Compound & Space group & Case & Functional & Remark & Result \\
\hline
Al2VTi & - & film, in (100) orientation,, ~8 Å thick ({110} of the parent tetragonal lattice), outermost Al replaced by Tl & PBEsol & - & WF 4.19 eV \\
monoclinic CuAu8Ge2(010) slab & No. 12 & 5.3-Å-thick slab & PET-OMat-S (machine-learned potential) & - & E_surf 0.62 J/m^2 \\
tetragonal CoYBN & No. 129 & - & AM05 & - & mean density of states in a window of roughly ±0.4 eV centred on E_F 0.357 states/eV per atom \\
monoclinic Al3Y2Si2(100) slab & No. 12 & 9.9-Å-thick slab & HISS & - & mean density of states in a window of roughly ±0.2 eV centred on E_F 0.446 states/eV per atom \\
Hf4GePN2 & P-6m2 & (11-20) surface, 4.9 Å film & r²SCAN & - & E_surf 1.82 J/m^2 \\
monoclinic ordered Sn0.4Ge0.2Si0.4 & No. 12 & Sb_Ge defect, 1 of 6 replaced & r²SCAN & doubtful & mean density of states in a window of roughly ±0.4 eV centred on E_F 0.284 states/eV per atom \\
orthorhombic HgCd2Se2Te & No. 44 & Bi_Te defect, 1 of 5 replaced & r²SCAN & - & energy of substitution 1.83 eV \\
trigonal ordered KHgAs0.5Sb0.5 & No. 156 & - & vdW-DF3-opt2 & doubtful: it includes the strain energy of another functional's geometry & formation energy from the elements -0.36 eV per atom \\
2H-YCuO2 & P63/mmc & (11-20) surface, 5.3 Å film & HISS & doubtful: it includes the strain energy of another functional's geometry & E_surf 1.21 J/m^2 \\
triclinic Mo3MgS4 & No. 2 & Sb_S defect (site 3 of 4), 1 of 16 replaced & PET-OMat-S (machine-learned potential) & - & energy of substitution 1.91 eV \\
TiV2Sn & P42/mmc & Nb substituting for Ti, 12.5% Nb & HISS & doubtful: the cells may differ in a second way, such as a distortion that only some of them made, so their differences needn't come from the stated change & mean density of states in a window of roughly ±0.4 eV centred on E_F 0.633 states/eV per atom \\
Y4Rh3Pt & P4/mmm & Al substituting for Pt, 1 in 4 & HSE06 & - & mean density of states in a window of roughly ±0.4 eV centred on E_F 0.431 states/eV per atom \\
triclinic Sr2GeAsSb & No. 2 & Ga_Ge defect, 1 of 6 replaced & SG4 & - & mean density of states in a window of roughly ±0.4 eV centred on E_F 0.203 states/eV per atom \\
triclinic Tl2Cd3Sb3 & No. 2 & Al_Cd defect (3-fold site), 1 of 12 replaced & TM & doubtful: it includes the strain energy of another functional's geometry & energy of substitution 0.42 eV \\
PbPo & Fm-3m & (001) surface, 16.4 Å film & r²SCAN & - & electron affinity 3.92 eV \\
tetragonal ZnAu2Pd9 & No. 123 & Pt_Pd defect (site 2 of 4), 1 of 36 replaced & PBEsol & - & energy of substitution 0.10 eV \\
tetragonal W5V3 & No. 123 & neutral vanadium antisite on the W site (next to 5 V and 9 W), 32-atom supercell & PBEsol & - & mean density of states in a window of roughly ±0.4 eV centred on E_F 0.661 states/eV per atom \\
SrAg2GaS4 & I-42m & - & r²SCAN & - & average volume per atom 21.8 Å³ per atom \\
monoclinic MnCa2SbO6 & No. 11 & Cd_Mn defect, 1 of 4 replaced & HSE06 & not the ground state; doubtful: the cell isn't fully relaxed & calculated maximum gap around the Fermi energy 0.587 eV; calculated ε(lowest unoccupied) − ε(highest occupied) 0.000 eV; net spin magnetic moment per cell 11 Bohr magnetons; largest atomic spin magnetic moment 3.628 Bohr magnetons \\
orthorhombic ordered YAs0.5P0.25Sb0.25 & No. 65 & - & BLYP & - & calculated energy gap 0.00 eV \\
Rb2CdO2 & Pbcn & - & HSEsol & - & calculated minimum direct band gap 2.615 eV \\
monoclinic Pt4Co3W2(100) slab & No. 12 & 12.1-Å-thick slab & r²SCAN & doubtful & WF 4.22 eV \\
rhombohedral MoTa7 & No. 166 & - & PET-OMat-S (machine-learned potential) & - & elastic constant C44 40.47 GPa; Poisson's ratio ν_H in the Hill approximation 0.408; longitudinal sound speed in the polycrystalline material 3.909 km s⁻¹; shear sound speed (polycrystalline) 1.539 km s⁻¹; Debye temperature derived from elastic moduli 198.5 K \\
tetragonal Pd4CoFe & No. 123 & - & PBEsol & - & average volume per atom 13.5 Å³ per atom \\